| Formula | Symmetry | System | Theory | Result |
|---|---|---|---|---|
| cubic FeCoAs | #216 | - | DFT (PBEsol) | energy of formation 0.0 eV/atom |
| monoclinic C6H8P2 | #14 | - | TASK | calculated band gap 1.7 eV |
| tetragonal Al8Cu | #139 | on the lattice of NbAl8 | r²SCAN+D3(BJ) | density of states within about 0.2 eV of the Fermi level 0.309 states/eV per atom |
| rhombohedral Cu3KRb2As2 | #166 | - | DFT (r2SCAN) | volume 27 Å³/atom |